DFT results

Zn<sub>6</sub>Ge<sub>5</sub>SiAs<sub>12</sub> in No. 82, wavelength: 630, thickness: 500, diameter: 5, bias: 0, gap: HSE06, bands: semilocal, hole mobility: 600
functional: a photodiode's simulation (drift-diffusion from r2SCAN and HSE06, with an input set by hand)
remark: with an input set by hand
photodiode 3 dB bandwidth: 146.99 GHz
QE (λ = 630 nm): 95 %
η × f<sub>3dB</sub>: 139.22 GHz
photodiode saturation current density: 27251.7 A/cm²